Y3CuGeS7 (P63), substitutional chlorine impurity at the sulfur site (Cl_S) (site 2 of 3), substitution level 1/28 by HSE06 -> theoretical widest band gap in the vicinity of the Fermi level 1.147 eV, theoretical E_LUMO − E_HOMO 1.133 eV, M_tot per cell 1 μ_B, largest on-site spin moment 0.236 μ_B; vs expt.: undoped Y3CuGeS7 (hexagonal, P63): band gap = 2.12 eV (approximate value)
CoB2SnO6 (R-3), P substituting for O, 1 in 18 by GW (G0W0 from r2SCAN) -> theoretical widest band gap in the vicinity of the Fermi level 1.814 eV, theoretical E_LUMO − E_HOMO 1.814 eV
CdZnTe2 (P-4m2), substitutional manganese impurity at the zinc site (Mn_Zn), substitution level 1/8 by DD-RSH-CAM -> theoretical widest band gap in the vicinity of the Fermi level 1.989 eV, theoretical E_LUMO − E_HOMO 1.989 eV, M_tot per cell 5 μ_B, largest on-site spin moment 4.626 μ_B
GaBAs2 (P3m1) by HSE06 -> theoretical widest band gap in the vicinity of the Fermi level 0.951 eV, theoretical E_LUMO − E_HOMO 0.951 eV